PBEsol run on Al2STeSe (Cc, #9) (remark: doubtful) finished: mean electron mass = 0.37 electron masses
N12 run on cadmium tantalum oxide CdTa2O6 (Imm2, #44) (remark: doubtful) finished: mean electron mass = 0.77 electron masses
r2SCAN+rVV10 run on P2Te2S (R-3m, #166) finished: mean electron mass = 0.10 electron masses
r²SCAN run on cadmium indium aluminum oxide CdInAlO4 (Imma, #74) finished: mean electron mass = 0.26 electron masses